Computed values

According to HSE12, a 2D sheet of Cl₂MnO₂Sn₂ has a valence band maximum below the vacuum level of 6.7 eV.